| Compound | Space group | System | Functional | Remark | Result |
|---|---|---|---|---|---|
| Re single atom on pristine 1T-phase PtS2 monolayer, free-standing | - | - | r2SCAN+rVV10 | this method missed its lab check; may not be converged; at its deepest site the atom has taken the place of one Pt, which it pushed off | E_sheet + E_free atom − E_sheet+atom at the most stable site 4.94 eV; most favorable site energy measured from bulk rhenium 3.02 eV |
| Ir | Fm-3m | F-O pair (F off-centre on a vacant Ir site and O off-centre on a vacant Ir site), 108-site supercell, 2.22 Å apart, on lattice sites 2.72 Å apart, sharing no host neighbours, F beside 3 Ir, O beside 2 Ir | PBEsol on rescaled r2SCAN geometries | the same calculation in r2SCAN missed its lab check on indium's pairs in Cu and Ag; may include binding to the vacancies beside the guests; the interaction reaches far, so further shells and periodic images may matter | binding energy Eb (positive values indicate an attractive interaction) 0.623 eV |
| nickel monosilicide | Pnma | C-N pair (both atoms off-center substitutionals on Ni sites), MnP prototype, supercell of 96 sites, d = 2.80 Å, d_site = 2.65 Å, no host neighbours in common, C next to 4 Si, N next to 3 Si and 1 Ni | DFT (r2SCAN) | not checked against measurements; may include binding to the vacancies beside the guests; the interaction reaches far, so further shells and periodic images may matter | binding energy Eb (positive values indicate an attractive interaction) 1.277 eV |
| cobalt metal | Fm-3m | Mn-F complex (substitutional Mn and off-center substitutional F on two Co sites), 2.05 Å pair in a 108-site cell, parent sites 2.48 Å apart, 2 host atoms common to both first shells, F–Co coordination number 2 | PBEsol on rescaled r2SCAN geometries | the same calculation in r2SCAN missed its lab check on indium's pairs in Cu and Ag; may include binding to the vacancy beside F | binding energy Eb (positive values indicate an attractive interaction) 0.270 eV |